| Crystal | Case | Theory | Remark | Energy relative to the preferred form with site symmetry 2 [eV] | Mean nearest-neighbour distance of zirconium [Å] | Distance of Zr from the ideal lattice position [Å] |
|---|---|---|---|---|---|---|
| In$_2$O$_3$ in the Ia-3 structure with 1.56% substitution of In by Zr (4.8×10²⁰ cm⁻³) | periodic array of neutral dopants, site beside 6 O, at the undoped r2SCAN lattice, a competing form, moved to the site beside 6 O, site symmetry -3 | r2SCAN meta-GGA | not checked against measurements | 0.20 | 2.117 | 0.00 |